Calculations on TaF5 + CH3SH → Ta(CH3S)F4 + HF (gas-phase protonolysis) with ωB97X-D3(BJ) yield a d(Ta-F) for the reacting bond of reactant 1 of 1.85 Å, a Mayer bond order of the first reactant's reacting tantalum–fluorine bond of 1.07, a Hirshfeld charge q_Ta in reactant 1 of 1.04 e, a length of the reacting H–S bond in the second reactant of 1.34 Å and a MBO(H–S) for the reacting bond in the second reactant of 0.98.

With ωB97X-D3(BJ), we obtain for the vapor-phase ligand metathesis of TaF5 with Ga(CH3)3 giving Ta(CH3)F4 and Ga(CH3)2F a d(Ta-F) for the reacting bond of reactant 1 of 1.85 Å, a Mayer bond order of the first reactant's reacting tantalum–fluorine bond of 1.07, a Hirshfeld charge q_Ta in reactant 1 of 1.04 e, a length of the reacting Ga–C bond in the second reactant of 1.97 Å, a MBO(Ga–C) for the reacting bond in the second reactant of 1.03 and a net atomic charge of Ga in the second reactant from Hirshfeld analysis of 0.52 e.